Calculations on intact adsorbed iPrOH on fluorinated ZnO(10-10) (wurtzite) with F at 11.9 per nm² (surface coverage 0.75 nm⁻²) with r2SCAN on r2SCAN+rVV10 geometries (remark: the surface is metastable, as it has a lower form; a bond of the surface opens) yield a shift of the vacuum level by the adsorbate (relative to the adsorbate-free surface) of -1.15 eV. Calculations on intact adsorbed H2S on fluorinated monoclinic HfO2(-111), with 18.3 F per nm² (coverage 0.76 per nm²) with r2SCAN on r2SCAN+rVV10 geometries (remark: the surface is metastable, as it has a lower form; a bond of the surface opens) yield a shift of the vacuum level by the adsorbate (relative to the adsorbate-free surface) of -0.30 eV. With r2SCAN on r2SCAN+rVV10 geometries, we obtain for the adsorbed product of the step O-AlEt2* + O3 → O-AlEt(CH2CH2-OOOH)* (earlier: AlEt3 monomer binds at O-H and loses Et as C2H6) on (0001)-oriented α-Al2O3 with its surface hydroxylated to 15.3 bridging OH per nm² (surface coverage 0.73 nm⁻²) (remark: the product may have lower forms) a shift of the vacuum level by the adsorbate (relative to the adsorbate-free surface) of 0.76 eV. Calculations on intact adsorbed Et2S on α-cristobalite SiO2(101) with 4.9 single silanols per nm² (coverage 0.61 per nm²) with r2SCAN on r2SCAN+rVV10 geometries yield a shift of the vacuum level by the adsorbate (relative to the adsorbate-free surface) of -0.09 eV. With r2SCAN on r2SCAN+rVV10 geometries, we obtain for the adsorbed product of the step O-H* + InMe3 → O-InMe2* + CH4 on AlN(10-10) slab with each top Al terminated by a single OH and each top N by a single H (surface coverage 1.08 nm⁻²) (remark: the surface is metastable, as it has a lower form; the product may have lower forms) a shift of the vacuum level by the adsorbate (relative to the adsorbate-free surface) of -0.08 eV. Calculations on reacted SiHMe3 (split into C3H9Si (on O) and OH (with O from the slab, with no bond to the surface)) on clean Cu2O(111) (surface coverage 0.81 nm⁻²) with r2SCAN on r2SCAN+rVV10 geometries (remark: another termination may be more stable; the surface is metastable, as it has a lower form; includes a rearrangement of the slab; other products may be lower) yield a shift of the vacuum level by the adsorbate (relative to the adsorbate-free surface) of -0.85 eV. With r2SCAN on r2SCAN+rVV10 geometries, we obtain for the adsorbed product of the step SiMe3(NMe2) → SiMe3* + NMe2* on clean InAs(110) (surface coverage 0.64 nm⁻²) (remark: the product may have lower forms) a shift of the vacuum level by the adsorbate (relative to the adsorbate-free surface) of -0.26 eV. With r2SCAN on r2SCAN+rVV10 geometries, we obtain for reacted HfCl4 (split into Cl3Hf (on F and Ga) and Cl (on Ga)) on fluorinated β-phase Ga2O3(010) with terminal and bridging F densities of 2.9 and 8.7 per nm² (surface coverage 0.73 nm⁻²) (remark: the surface is metastable, as it has a lower form; other products may be lower) a shift of the vacuum level by the adsorbate (relative to the adsorbate-free surface) of -0.03 eV. Calculations on intact adsorbed SiH3(NiPr2) on beta-Si3N4 (0001) (clean surface) (surface coverage 0.67 nm⁻²) with r2SCAN on r2SCAN+rVV10 geometries (remark: the surface is metastable, as it has a lower form; at best metastable, as a reacted form is lower) yield a shift of the vacuum level by the adsorbate (relative to the adsorbate-free surface) of -1.47 eV. With r2SCAN on r2SCAN+rVV10 geometries, we obtain for intact adsorbed AlCl3 on surface-hydroxylated anatase TiO2(001) (4.7 OH_t/nm²) (surface coverage 0.78 nm⁻²) (remark: the real surface's full reconstruction is left out) a shift of the vacuum level by the adsorbate (relative to the adsorbate-free surface) of 0.74 eV. With r2SCAN on r2SCAN+rVV10 geometries, we obtain for the adsorbed product of the step O-Zr(NMe2)3* → O-Zr(NMe2)(NMeCH2)* + HNMe2 (earlier: Zr(NMe2)4 binds at O-H and loses NMe2 as HNMe2) on surface-hydroxylated m-ZrO2(-111) (4.5 OH_br/nm²) (surface coverage 0.75 nm⁻²) (remark: the product may have lower forms) a shift of the vacuum level by the adsorbate (relative to the adsorbate-free surface) of -0.12 eV. With r2SCAN on r2SCAN+rVV10 geometries, we obtain for reacted Cl2 (split into Cl (on As) and Cl (on Ga)) on clean GaAs(110) (surface coverage 0.74 nm⁻²) (remark: other products may be lower) a shift of the vacuum level by the adsorbate (relative to the adsorbate-free surface) of 0.44 eV.